crystal; space group; system; theory; remark; result; experiment
Al2Ru; No. 139; electron transport; HSE06 with spin–orbit coupling; -; "thermopower at room temperature for a doping level of 1e+18 cm⁻³ -606 uV/K; thermopower at room temperature for a doping level of 1e+19 cm⁻³ -409 uV/K; thermopower at room temperature for a doping level of 1e+20 cm⁻³ -224 uV/K; thermopower at room temperature for a doping level of 1e+21 cm⁻³ -106 uV/K"; -
nordenskiöldine (CaSnB2O6); -; B 1s XPS peak, reference: ZrB2, in space group 191; r2SCAN meta-GGA; -; "EB referred to the valence-band maximum (VBM) 188.98 eV; BE shift 1.08 eV; initial-state component of the XPS chemical shift -1.84 eV; screening contribution to the core-level shift 2.93 eV"; -
ilmenite-type ZnGeO3; R-3; -; r2SCAN meta-GGA; -; "pressure coefficient of the highest-frequency mode 4.3 cm-1/GPa; Grüneisen parameter of the highest-frequency mode 1.16; minimum of −∂ln ωi/∂ln V over modes with ωi ≥ 50 cm-1 0.59; bulk modulus 191 GPa"; -
MoP; Pnma; -; r2SCAN meta-GGA; -; maximum phonon energy 51 meV; -
SrMgZnF6; P-31c; holes; r2SCAN with spin–orbit coupling; The holes are so heavy that they may hop rather than move in bands, which the calculation assumes; "maximum power factor divided by relaxation time at room temperature 7.2 ×10¹⁰ W/(m K² s); maximum power factor divided by relaxation time at 600 K 6.4 ×10¹⁰ W/(m K² s); maximum power factor divided by relaxation time at 900 K 5.3 ×10¹⁰ W/(m K² s)"; -
open-framework Si (Si24); -; at T = 300 K; r2SCAN meta-GGA; -; "κL along a 93 W/(m K); κph ∥ b 66 W/(m K); c-axis phonon thermal conductivity kph 36 W/(m K)"; Si (Fd-3m): thermal conductivity = 150 W/(m K) (bulk)
Ni2SrP2; No. 139; -; r2SCAN meta-GGA; -; ρ(300 K) 30.0 uOhm cm; -
BaAl4As2O12; I4/m; at 600 K; r2SCAN meta-GGA; -; "third- to second-order force ratio F3/F2 in percent at classical thermal displacements 15; Γ_4ph as a percentage of Γ_total for heat-carrying phonons 7; percentage contribution of tunneling to thermal conductivity 17"; -